[CHGNet 0.3.0+D3(BJ) (machine-learned potential)] C10H2I2O2S2 in P21/c, at 1.5 GPa (remark: doubtful: it relaxed to a cell whose proportions differ from the given one's by over 8%): lowest zone-center optical phonon frequency (negative if imaginary) = -26.95 cm⁻¹
[PET-OMat-S (machine-learned potential)] rhombohedral Hf3VFe8 intermetallic in R3m, #160: lowest zone-center optical phonon frequency (negative if imaginary) = 75.06 cm⁻¹
[SevenNet-l3i5 (machine-learned potential)] BaO4 in C2/c (remark: doubtful: it relaxed to a cell whose proportions differ from the given one's by over 8%): lowest zone-center optical phonon frequency (negative if imaginary) = 46.26 cm⁻¹
[MACE-MPA-0 (machine-learned potential)] cubic ScCuZnAl intermetallic in F-43m, #216: lowest zone-center optical phonon frequency (negative if imaginary) = 116.5 cm⁻¹
[PBEsol] tetragonal TaW4V4 intermetallic in I4/mmm, #139: lowest zone-center optical phonon frequency (negative if imaginary) = 110.4 cm⁻¹
[SevenNet-l3i5 (machine-learned potential)] tetragonal TiCrIr6 intermetallic in P4/mmm, #123: lowest zone-center optical phonon frequency (negative if imaginary) = 72.33 cm⁻¹
[PET-OMAD-S (machine-learned potential)] monoclinic MgHg2Zn3S6 (magnesium mercury zinc sulfide) in Cm, #8: lowest zone-center optical phonon frequency (negative if imaginary) = 20.73 cm⁻¹
[PBEsol] tetragonal Mg2ZnO3 (magnesium zinc oxide) in I4/mmm, #139, -0.5% biaxial strain parallel to (100): lowest zone-center optical phonon frequency (negative if imaginary) = 159.8 cm⁻¹, average ε∞ = 3.825, directionally averaged long-wavelength refractive index = 1.956
[MACE-MPA-0 (machine-learned potential)] trigonal Cr3Fe2Pt intermetallic in P3m1, #156: lowest zone-center optical phonon frequency (negative if imaginary) = -78.40 cm⁻¹
[PBEsol] Mn6O in P-31m: lowest zone-center optical phonon frequency (negative if imaginary) = 139.5 cm⁻¹
[PBEsol] tetragonal Cr4PtPd2Ni3 intermetallic in P4mm, #99 (remark: not the ground state): lowest zone-center optical phonon frequency (negative if imaginary) = 58.17 cm⁻¹
[MACE-MPA-0 (machine-learned potential)] cubic AgCu7 intermetallic in Fm-3m, #225: lowest zone-center optical phonon frequency (negative if imaginary) = 83.38 cm⁻¹
[HSE06+D3(BJ)] triclinic C16H22O8 in P-1, #2, under 1 GPa: lowest zone-center optical phonon frequency (negative if imaginary) = 54.69 cm⁻¹
[PET-OMat-S (machine-learned potential)] orthorhombic Zr4TiRuN6 (zirconium titanium ruthenium nitride) in Amm2, #38: lowest zone-center optical phonon frequency (negative if imaginary) = -47.82 cm⁻¹
[MACE-MPA-0 (machine-learned potential)] trigonal Ca3PbSn2O9 (calcium lead tin oxide) in P-3m1, #164: lowest zone-center optical phonon frequency (negative if imaginary) = -221.7 cm⁻¹
[SOGGA] cubic RuRhPtAl intermetallic in F-43m, #216: lowest zone-center optical phonon frequency (negative if imaginary) = 93.77 cm⁻¹